Simulation summary

As measured, SrS (Fm-3m) has a formation enthalpy of -472.4 kJ/mol (298 K). Within DFT-PBEsol, B1 SrS is found to have a heat of formation of -2.20 eV atom⁻¹.

Within DFT-PBEsol, GdTlSe2 [R-3m] is found to have a heat of formation of -1.37 eV atom⁻¹.

Within SevenNet-0 (machine-learned potential), Y6NiPt3Ag6 [P-6] is found to have a heat of formation of -0.68 eV atom⁻¹.

Pd5Zn [P-62m] was studied in r²SCAN+D3(BJ), where its heat of formation equals -0.22 eV atom⁻¹.

Ca3Ag2Ge4 [C2/m] was studied in MACE-MPA-0 (machine-learned potential), where its heat of formation equals -0.48 eV atom⁻¹.

Mg12S10TeSe [C2] was studied in optB88-vdW (remark: doubtful: it includes the strain energy of another functional's geometry), where its heat of formation equals -1.57 eV atom⁻¹.

A sheet of TaSn2PtSe8 [Pm] (1 layer) was studied in HSE06+D3(BJ) (remark: doubtful: it includes the strain energy of another functional's geometry), where its heat of formation equals -0.35 eV atom⁻¹.

Li8Rh4Al3Ga [P-43m] was studied in DFT-r2SCAN, where its heat of formation equals -0.51 eV atom⁻¹.

Within SOGGA, Li4MgCdCo2N4 [Pm] (remark: not the ground state) is found to have a heat of formation of -0.10 eV atom⁻¹.

Within MACE-MPA-0 (machine-learned potential), Rh5Si2Ge [Pbam] is found to have a heat of formation of -0.66 eV atom⁻¹.

Within r²SCAN+SOC, BaAlSiF [P4/nmm] (remark: doubtful: it includes the strain energy of another functional's geometry) is found to have a heat of formation of -1.82 eV atom⁻¹.

BaPdIn [C2/m] was studied in DFT (LDA) (remark: doubtful: it includes the strain energy of another functional's geometry), where its heat of formation equals -0.62 eV atom⁻¹.